ωB97M-V//ωB97X-D3(BJ) run on the gas-phase dissociation Hdmamp⁺ → CH3C(CH2)(CH3)OH + NMe2⁺ (rearranged), parent molecule: 1-dimethylamino-2-methyl-2-propanol (remark: not checked against measurements) finished: ΔE_diss(0 K) = 1.69 eV
r²SCAN+rVV10 run on (0001) surface of β-Si₃N₄ bearing 6.0 NH₂ and 6.0 NH per square nanometer, band of the bend of NH bonded to two Si (the highest in wavenumber of 4 such; one mode per cell) at the reacting site after the step N-H* + SiCl4 → N-SiCl3* + HCl, 1.5 nm² per periodic cell (remark: not checked against measurements; the product may have lower forms) finished: absolute IR intensity A per cell (E-field perpendicular to the surface) = 120 km/mol
PBEsol on HSE06 geometries run on monoclinic hafnium oxide [No. 14], W atom occupying a Hf lattice site adjacent to a Sn atom occupying a Hf lattice site (W_Hf–Sn_Hf), charge 0, spin 1, about C1 symmetry, nucleus: W with 7 O at 2.02 to 2.19 Å, part of the defect and with the most spin finished: site spin magnetisation (Voronoi-cell integration) = 1.352 electrons
harmonic transition-state theory on rev-vdW-DF2 run on the reaction SiCl4* → SiCl3* + Cl* on Si-terminated IrSi(011) (axes b < a < c) precovered with 19.1 Ir per nm², 1.57 nm² cell (remark: this method missed its lab check on clean surfaces' barriers; may be too fast, as any rise to the separated fragments isn't counted) finished: log10 of the reactive sticking coefficient at 300 °C = -0.5